DFT results

hexagonal Ti6HfSiC4 [#187] | HSE | cell volume per atom: 13 Å^3/atom
tetragonal Zr2In [#139] | BLYP | cell volume per atom: 24 Å^3/atom